RhLiTe2 (P-3m1, No. 164) | PET-MAD-S 1.6 (machine-learned potential) | second-order elastic constant C44: 29.51 GPa | Voigt-Reuss-Hill Poisson ratio ν_VRH: 0.268 | longitudinal sound speed in the polycrystalline material: 3.634 km s⁻¹ | transverse elastic wave velocity in the polycrystal: 2.046 km s⁻¹ | θ_D from elastic constants: 243.3 K
Na2Cs4PAs (P-6m2, No. 187) | PET-MAD-S 1.6 (machine-learned potential) | second-order elastic constant C44: 11.15 GPa | Voigt-Reuss-Hill Poisson ratio ν_VRH: 0.237 | longitudinal sound speed in the polycrystalline material: 2.481 km s⁻¹ | transverse elastic wave velocity in the polycrystal: 1.456 km s⁻¹ | θ_D from elastic constants: 140.8 K
ZnCdMgSe3 (P3m1, No. 156) | MACE-MPA-0 (machine-learned potential) | second-order elastic constant C44: 14.86 GPa | Voigt-Reuss-Hill Poisson ratio ν_VRH: 0.331 | longitudinal sound speed in the polycrystalline material: 3.929 km s⁻¹ | transverse elastic wave velocity in the polycrystal: 1.973 km s⁻¹ | θ_D from elastic constants: 219.6 K
Zr2AsP (R3m) | MACE-MPA-0 (machine-learned potential) | second-order elastic constant C44: 104.0 GPa | Voigt-Reuss-Hill Poisson ratio ν_VRH: 0.228 | longitudinal sound speed in the polycrystalline material: 6.216 km s⁻¹ | transverse elastic wave velocity in the polycrystal: 3.692 km s⁻¹ | θ_D from elastic constants: 452.7 K